Relaxed structures from a DFT study of a 6-layer stack of WSe2 in AbA CaC AbA CaC AbA BcB stacking; sites lettered from the bottom, anions in capitals

They can include metastable forms, forms that only their symmetry keeps from distorting, and reference structures, such as a clean host or a free molecule. Many lattices were held, and may come from another functional.

A free-standing sheet (12 Se and 6 W atoms), relaxed in r2SCAN+rVV10:
18
Lattice="2.8606 -1.6516 0 2.8606 1.6516 0 0 0 51" pbc="T T F"
Se 0 0 7.323
W 1.907 0 8.991
Se 0 0 10.658
Se 3.814 0 13.932
W 0 0 15.6
Se 3.814 0 17.267
Se 0 0 20.533
W 1.907 0 22.2
Se 0 0 23.867
Se 3.814 0 27.132
W 0 0 28.8
Se 3.814 0 30.467
Se 0 0 33.733
W 1.907 0 35.4
Se 0 0 37.068
Se 1.907 0 40.343
W 3.814 0 42.01
Se 1.907 0 43.677

A free-standing sheet (12 Se and 6 W atoms), relaxed in rev-vdW-DF2:
18
Lattice="2.857 -1.6495 0 2.857 1.6495 0 0 0 51" pbc="T T F"
Se 0 0 7.414
W 1.905 0 9.101
Se 0 0 10.788
Se 3.809 0 13.972
W 0 0 15.661
Se 3.809 0 17.349
Se 0 0 20.532
W 1.905 0 22.22
Se 0 0 23.907
Se 3.809 0 27.092
W 0 0 28.78
Se 3.809 0 30.468
Se 0 0 33.652
W 1.905 0 35.339
Se 0 0 37.028
Se 1.905 0 40.212
W 3.809 0 41.899
Se 1.905 0 43.586

A free-standing sheet (12 Se and 6 W atoms), relaxed in optB86b-vdW:
18
Lattice="2.855 -1.6483 0 2.855 1.6483 0 0 0 51" pbc="T T F"
Se 0 0 7.381
W 1.903 0 9.068
Se 0 0 10.756
Se 3.807 0 13.953
W 0 0 15.642
Se 3.807 0 17.331
Se 0 0 20.526
W 1.903 0 22.214
Se 0 0 23.902
Se 3.807 0 27.098
W 0 0 28.787
Se 3.807 0 30.476
Se 0 0 33.67
W 1.903 0 35.358
Se 0 0 37.048
Se 1.903 0 40.243
W 3.807 0 41.931
Se 1.903 0 43.618

A free-standing sheet (12 Se and 6 W atoms), relaxed in LDA:
18
Lattice="2.8167 -1.6262 0 2.8167 1.6262 0 0 0 51" pbc="T T F"
Se 0 0 7.757
W 1.878 0 9.428
Se 0 0 11.1
Se 3.756 0 14.178
W 0 0 15.851
Se 3.756 0 17.524
Se 0 0 20.611
W 1.878 0 22.283
Se 0 0 23.956
Se 3.756 0 27.044
W 0 0 28.717
Se 3.756 0 30.39
Se 0 0 33.477
W 1.878 0 35.148
Se 0 0 36.822
Se 1.878 0 39.899
W 3.756 0 41.572
Se 1.878 0 43.242
